DFT-r2SCAN predicts that Sn2PdRhBa (space group P4/nmm) has a unscreened plasma energy of free electrons of 3.97 eV, a least unscreened plasma energy over polarisations of 2.95 eV, a lowest plasmon of 11.77 eV, a plasmonic quality −ε1/ε2 at 633 nm of 0.60, a sunlight absorbed by an opaque piece of 40 % and a daylight through a 10 nm film of 36 %.